Computed values

Calculations on Al2 Ir1 Pd2 Pt1 Ti2 (No. 115) with r2SCAN yield an ε$_1$ at 633 nm of 2.6 and an imaginary dielectric function ε$_2$(633 nm) of 11. Calculations on La1 Rh3 Si2 (No. 74) with r2SCAN yield an ε$_1$ at 633 nm of 4.1 and an imaginary dielectric function ε$_2$(633 nm) of 22. Calculations on Ga3 In1 La4 (No. 166) with r2SCAN yield an ε$_1$ at 633 nm of -2.2 and an imaginary dielectric function ε$_2$(633 nm) of 24. Calculations on Al1 Ga1 Zn3 (No. 186) with r2SCAN yield an ε$_1$ at 633 nm of -53 and an imaginary dielectric function ε$_2$(633 nm) of 19. With r2SCAN, we obtain for Al2 B2 Ni3 (No. 65) an ε$_1$ at 633 nm of 3.0 and an imaginary dielectric function ε$_2$(633 nm) of 11. Calculations on NbVMn2 (P4/mmm) with r2SCAN yield an ε$_1$ at 633 nm of 5.9 and an imaginary dielectric function ε$_2$(633 nm) of 18. Calculations on Ag3 Ga1 Mg3 Zn2 (No. 189) with r2SCAN yield an ε$_1$ at 633 nm of -11 and an imaginary dielectric function ε$_2$(633 nm) of 25. With r2SCAN, we obtain for Cu2 La1 Sn2 (No. 12) an ε$_1$ at 633 nm of 3.9 and an imaginary dielectric function ε$_2$(633 nm) of 21.